First-principles data

monoclinic ordered LaAl0.75Ga0.25 [Cm, No. 8] was studied in MACE-MPA-0 (machine-learned potential) (remark: doubtful: the cell and its end members may not have kept one structure), where its mixing enthalpy with respect to Cmcm LaGa and Cmcm LaAl equals -0.739 meV atom⁻¹.
monoclinic ordered LaAl0.25Ga0.75 [Cm, No. 8] was studied in DFT-PBEsol (remark: doubtful: the cell and its end members may not have kept one structure), where its mixing enthalpy with respect to Cmcm LaGa and Cmcm LaAl equals -1.672 meV atom⁻¹.